WF₆/GaAs(110)-(OH,H) with one OH on every top Ga and one H on every top As, coverage 0.74 per nm², intact; r²SCAN+rVV10 (remark: the surface is metastable, as it has a lower form; at best metastable, as a reacted form is lower in r2SCAN+rVV10); length of the shortest adsorbate-to-surface W-O bond: 2.02 Å; shortest H···F hydrogen-bond distance (surface O-H donor): 2.10 Å; largest change in W-F bond length on adsorption: 0.147 Å